Formula & Symmetry & System & Method & Result \\
\hline
ZnMoO4 & P2/c & Au substituting for Mo, 1 in 4 & r2SCAN meta-GGA & substitution energy 10.63 eV \\
Zr$_{6}$GaBi$_{2}$ (10$\bar{1}$0) surface & P$\bar{6}$2m & d$_{slab}$ = 19.9 Å & DFT (PBEsol) & surface energy 1.51 J/m² \\